Computed values

PET-OMat-S (machine-learned potential) gives tetragonal Fe1 O6 Pb2 Tl2 [I4/mmm] (remark: doubtful: it relaxed to a cell whose proportions differ from the given one's by over 8%) a lowest zone-center optical phonon frequency (negative if imaginary) of -207.2 cm⁻¹.
EAM (force field) gives cubic Al1 Co1 Ni1 [F4̄3m] a lowest zone-center optical phonon frequency (negative if imaginary) of 203.5 cm⁻¹.
SevenNet-0 (machine-learned potential) predicts that rhombohedral Fe1 In1 O3 [R3̄c] has a lowest zone-center optical phonon frequency (negative if imaginary) of -152.1 cm⁻¹.
SevenNet-0+D3(BJ) (machine-learned potential) gives hexagonal ordered InSe₀.₅S₀.₅ [P6̄m2] a lowest zone-center optical phonon frequency (negative if imaginary) of 20.75 cm⁻¹.
DFT-PBEsol predicts that rhombohedral ordered Ga₀.₅Al₀.₅As₀.₅Sb₀.₅ [R3m] (uniaxial strain ε = -2% along [0001]) has a lowest zone-center optical phonon frequency (negative if imaginary) of 49.18 cm⁻¹.
MACE-MPA-0 (machine-learned potential) gives monoclinic Ca1 Hf1 Hg3 Pd7 [Pm] a lowest zone-center optical phonon frequency (negative if imaginary) of 24.64 cm⁻¹.
SevenNet-l3i5 (machine-learned potential) predicts that rhombohedral ordered In₀.₅Al₀.₅P₀.₅As₀.₅ [R3m] (biaxially strained by -0.5% in the (0001) plane) has a lowest zone-center optical phonon frequency (negative if imaginary) of 76.76 cm⁻¹.
SevenNet-0 (machine-learned potential) predicts that Ti2CN [P4/mmm] (at 2 GPa) has a lowest zone-center optical phonon frequency (negative if imaginary) of 199.6 cm⁻¹.
SevenNet-l3i5+D3(BJ) (machine-learned potential) predicts that cubic potassium hexachloroniobate(V) (KNbCl₆) [F4̄3m] (biaxially strained by +2.4% in the (001) plane) has a lowest zone-center optical phonon frequency (negative if imaginary) of -28.97 cm⁻¹.
PET-OMat-S (machine-learned potential) predicts that trigonal C2 Mo1 Si1 [P3m1] (uniaxial strain ε = +1.5% along [0001]) has a lowest zone-center optical phonon frequency (negative if imaginary) of 160.5 cm⁻¹.
PET-OMAD-S (machine-learned potential) gives TiSiO4 [P-6m2] (+3% uniaxial strain along [1-100], other dimensions held) a lowest zone-center optical phonon frequency (negative if imaginary) of 44.89 cm⁻¹.
MACE-MPA-0+D3(BJ) (machine-learned potential) predicts that tetragonal ordered Hf₂TiSi₀.₅Ge₀.₅O₈ [P4̄m2] has a lowest zone-center optical phonon frequency (negative if imaginary) of 65.93 cm⁻¹.